DFT results

Within LAK on r2SCAN geometries, an O atom (bonded to 1 In, 1 Ga and 1 Zn; 3.36 Å from the defect) at interstitial H (charge -1; as a hydroxyl; nearest metals Zn at 2.6 Å, In at 2.8 Å, Ga at 2.9 Å, Ga at 2.9 Å and In at 3.1 Å) in amorphous InGaZnO4 of low density (5.53 g/cm³) (remark: such values missed their lab check; a learned potential made the glass; it may ionize in a larger cell; metals trap two of the electrons, and in HSE06 such forms are almost never as stable as charge +1) is found to have a ¹⁷O C_Q of 5.37 MHz.
Within scalar-relativistic r2SCAN, a pair of neutral Cl and Ag atoms in vacuum (unrestricted formalism, lowest electronic state obtained) is found to have a S² expectation value at an internuclear distance of 0.25 Å of 0.00, a S² expectation value at an internuclear distance of 0.3 Å of 2.01, a S² expectation value at an internuclear distance of 0.35 Å of 2.03, a S² expectation value at an internuclear distance of 0.4 Å of 2.01, a S² expectation value at an internuclear distance of 0.45 Å of 0.00 and a S² expectation value at an internuclear distance of 0.5 Å of 0.00.
Within optB88-vdW//rev-vdW-DF2, the reaction RuCp2* → Ru(cyclo[CCHCHCHCH])(Cp)* + H* on Ru(0001) precovered with 10.1 O per nm² (simulation cell of 1.59 nm² in the surface plane) (remark: the same calculation in rev-vdW-DF2 missed its lab check on clean surfaces' barriers; includes a transfer of charge that depends on the cell, and is probably overstated; the barrier may be too low, as DFT didn't follow the whole path) is found to have an E_TS − E_IS, with the adsorbed reactant as initial state of 0.20 eV.
Within r2SCAN-D4//ωB97X-D3(BJ), the gas-phase DI channel e⁻ + HOCl → 2e⁻ + OH⁺ + Cl (remark: not checked against measurements) is found to have a thermochemical reaction threshold ΔE(0 K) of 15.28 eV.
Bis(tert-butylimido)bis(dimethylamido)molybdenum adsorbed on a full inhibitor layer of pyridine (bound by pyridine → C5H4N* + ½ H2; 4.6 per nm²), less one molecule per cell, on bare Mo(110) slab (lateral cell area: 1.54 nm²) was studied in optB88-vdW//r2SCAN+rVV10 (remark: not checked against measurements; its electronic state is in doubt), where its adsorption energy of the intact molecule, negative when bound equals -1.15 eV.
An O atom (bonded to 4 In; 3.11 Å from the defect) at an O vacancy holding one H (charge +1; as H on metal; the missing O was bonded to 4 In; nearest metals In at 2.1 Å, In at 2.2 Å, In at 2.3 Å, In at 3.0 Å and Ga at 3.3 Å) in amorphous In-Ga-O with In:Ga = 3:1 was studied in r2SCAN meta-GGA (remark: such values missed their lab check; a learned potential made the glass), where its ¹⁷O C_Q equals 1.80 MHz and its electric field gradient asymmetry parameter equals 0.53.
gaseous NMe3⁺ (doublet, cation of: trimethylamine) was studied in ωB97X-D3(BJ), where its ZPE correction equals 3.249 eV.
Within transition-state theory on HSE06-D3(BJ)//r2SCAN+rVV10, (cyclopentadienyl)tris(dimethylamido)hafnium adsorbed on a full inhibitor layer of benzenethiol (bound by PhSH + NH2* → C6H5S* + NH3; 3.4 per nm²) on amorphous Si₃N₄ surface with 4.3 NH₂ nm⁻² and 4.3 NH nm⁻² (lateral cell area: 1.16 nm²) (remark: not checked against measurements; one patch of a glass that a learned potential made; the slab has a lower form; with estimated vibrations) is found to have a log10 of the rate constant for non-dissociative desorption in s⁻¹ at 150 °C of 11.1 and a log10 of the rate constant for non-dissociative desorption in s⁻¹ at 250 °C of 12.7.